Mo<sub>3</sub>Nb<sub>2</sub>Ti in Cmmm
functional: PBEsol
mean atomic volume: 16.0 Å³ per atom

PtBa<sub>4</sub>P in P2/m, biaxial ε<sub>∥</sub> = -0.5%, (010) plane
functional: r2SCAN
mean atomic volume: 48.4 Å³ per atom

InTi<sub>5</sub> in P-62m, biaxial ε<sub>∥</sub> = +0.5%, (0001) plane
functional: SevenNet-l3i5 (machine-learned potential)
mean atomic volume: 18.2 Å³ per atom

In<sub>6</sub>P<sub>4</sub>SbAs in Cm, biaxial ε<sub>∥</sub> = +1.5%, (010) plane
functional: HSE06
mean atomic volume: 28.2 Å³ per atom

PtPdRhZr in Pmmm
functional: BEEF-vdW
mean atomic volume: 16.3 Å³ per atom

BiSbSe<sub>3</sub> in Pmn2<sub>1</sub>
functional: rVV10
mean atomic volume: 29.3 Å³ per atom

Ti<sub>4</sub>AsSbBi<sub>2</sub> in P2/m
functional: PBEsol
mean atomic volume: 20.8 Å³ per atom

ScSbSe in I4/mmm
functional: PBEsol
mean atomic volume: 22.4 Å³ per atom

Al<sub>2</sub>C in P-3m1
functional: HSE06+D3(BJ)
mean atomic volume: 11.8 Å³ per atom

GaZnSrBa in R3m
functional: PET-OMat-S (machine-learned potential)
mean atomic volume: 37.2 Å³ per atom

AlGaPSb in R3m
functional: PET-MAD-S 1.6 (machine-learned potential)
mean atomic volume: 24.5 Å³ per atom

Hf2OS in P63/mmc
functional: SOGGA
mean atomic volume: 13.6 Å³ per atom

AlIn<sub>3</sub>PAs<sub>3</sub> in R3m, uniaxial strain ∥ [1-100]: -1.5%
functional: r2SCAN
mean atomic volume: 26.1 Å³ per atom

CoZr<sub>2</sub>Si<sub>2</sub> in C2/m
functional: r2SCAN
mean atomic volume: 15.9 Å³ per atom

barium tritelluride in P-42<sub>1</sub>m
functional: PET-MAD-S 1.6 (machine-learned potential)
mean atomic volume: 35.7 Å³ per atom

rock-salt MgSe in Fm-3m, +4.5% biaxial strain in the (110) plane
functional: SCAN
mean atomic volume: 21.7 Å³ per atom

MgCoGe in P4/nmm, -0.75% biaxial strain in the (001) plane
functional: PBEsol
mean atomic volume: 14.9 Å³ per atom

CoAl<sub>5</sub>Ta<sub>2</sub> in Cmmm
functional: EAM (force field)
remark: not the ground state; doubtful: it relaxed to a cell whose proportions differ from the given one's by over 8%
mean atomic volume: 16.0 Å³ per atom

Al<sub>4</sub>ZnCdO<sub>8</sub> in R3m
functional: r2SCAN
mean atomic volume: 10.1 Å³ per atom

Al<sub>4</sub>P<sub>3</sub>As in P-4m2, uniaxial strain ∥ [100]: -1.6%
functional: GFN1-xTB (tight binding)
mean atomic volume: 21.3 Å³ per atom

Y₂LuAlO₆ in #148
functional: r2SCAN
mean atomic volume: 12.1 Å³ per atom

V<sub>3</sub>TaHf<sub>2</sub>N<sub>6</sub> in R32
functional: r2SCAN
mean atomic volume: 9.9 Å³ per atom

GaIn<sub>4</sub>P<sub>4</sub>As in I-4m2, at 0.5 GPa
functional: GFN1-xTB (tight binding)
mean atomic volume: 25.6 Å³ per atom

Al<sub>3</sub>AgP<sub>2</sub>Se<sub>2</sub> in P-4m2
functional: vdW-DF3-opt1
mean atomic volume: 22.4 Å³ per atom

Be<sub>2</sub>HgPbTe<sub>4</sub> in P3m1
functional: r2SCAN
mean atomic volume: 30.3 Å³ per atom

nickel trialuminide in Cmcm
functional: r2SCAN+SOC
mean atomic volume: 14.4 Å³ per atom

Al<sub>3</sub>Ru in Cmcm
functional: r2SCAN
mean atomic volume: 15.0 Å³ per atom

Cd<sub>2</sub>Mg<sub>2</sub>SSe<sub>3</sub> in P3m1, biaxial ε<sub>∥</sub> = -1%, (11-20) plane
functional: LDA
mean atomic volume: 25.7 Å³ per atom

InYSe<sub>2</sub> in R-3m
functional: PET-OMAD-S (machine-learned potential)
mean atomic volume: 27.2 Å³ per atom

CoRuTa in P6<sub>3</sub>/mmc, at 9 GPa
functional: LDA
mean atomic volume: 12.8 Å³ per atom

TiWSiN in Pmm2
functional: PBEsol
mean atomic volume: 12.5 Å³ per atom

Au<sub>2</sub>KRbSeS in Amm2
functional: r2SCAN
mean atomic volume: 30.4 Å³ per atom